| Crystal | Symmetry | Case | Functional | Average distance between the defect H atom and 3 neighboring W atoms [angstrom] |
|---|---|---|---|---|
| 2H-WS2 | P63/mmc | interstitial H, 2H polytype, at the measured lattice, charge +1, D3h symmetry | RPBE | 1.853 |